tetragonal AlIr2W [P4/mmm, tetragonal] / r2SCAN / atomic volume 14.1 Å³ per atom